{"formula": "AgMg2InTe4(001) surface", "sg": "I-42m", "case": "terminated by a half-occupied layer of Mg over 2 Te", "xc": "r2SCAN+rVV10", "surface energy σ [J/m2]": 0.6}